DFT results

Crystal, Case, Functional, "min. d(Zr–Ir), adsorbate Zr to surface Ir [Å]"
Ir(111) with adsorbed ZrCl₄ and no other surface species or termination layer, "adsorbed as the whole molecule, 0.98 per square nanometre", rev-vdW-DF2, 2.54